Simulation summary

At the GAM level, VGa (space group Cmcm) (+1.5% biaxial strain in the (001) plane) shows a density of electronic states g(E) within roughly 0.2 eV on either side of the Fermi level of 0.696 states/eV per atom, an average Fermi velocity of 2.511 10⁵ m/s, an E(ε) − E(0) of 5.401 meV per atom and a mean in-plane stress σ_∥ (positive = tensile) of 3.959 GPa.